Calculations on CO2 adsorbed on Ir(211) with an O precoverage of 9.1 nm⁻² (1.09 nm² of surface per periodic cell) with r²SCAN+rVV10//rev-vdW-DF2 (remark: the same calculation in rev-vdW-DF2 missed its lab check on clean surfaces; the layer has a lower arrangement that the search missed; the search may have missed a lower arrangement of the layer) yield an adsorption energy (negative if bound) of -0.41 eV.
With rev-vdW-DF2 on r²SCAN+rVV10 geometries, we obtain for the reaction Y-O + NH3 → Y-NH2 + H-O of one molecule with one Y-O bond in non-crystalline Y2O3 (bond length 2.33 Å, site chosen for a low product, attacked atom Y (7 O), leaving atom O (4 Y, at 103°, 132° and 139° to the bond)) (remark: the same calculation in r2SCAN+rVV10 missed its lab check on reaction energies; a learned potential made the glass; other bonds change too; the search is unsure in glasses with a metal; includes a lasting rearrangement of the glass) a reaction energy (from the free gas and the empty glass, negative if favourable) of -0.38 eV.
With r²SCAN+rVV10 with HSE06 band edges, we obtain for Pb on Mg's site in Mg3CdTe4 (space group P-43m) (an ordered alloy, with the pure elements as reservoirs) (remark: not checked against measurements) a formation energy with Fermi level in mid gap of 2.01 eV and a most stable charge with Fermi level in mid gap of 0.00 e.
Calculations on a complex of a C-site vacancy and S substituting for C (VC–SC) in 4H-SiC (C_h–C_k site pair, M(q = +2) = 0 μ_B, M(q = +1) = 1 μ_B) with r²SCAN (remark: such values missed their lab check) yield a relaxation energy (charge +2, from the geometry of charge +1) of 0.61 eV, a Huang Rhys factor (charge +2, from the geometry of charge +1) of 20, an effective phonon energy (charge +2, along the +2/+1 configuration coordinate) of 27 meV, a relaxation energy (charge +1, from the geometry of charge +2) of 0.71 eV, a Huang Rhys factor (charge +1, from the geometry of charge +2) of 20 and an effective phonon energy (charge +1, along the +2/+1 configuration coordinate) of 32 meV.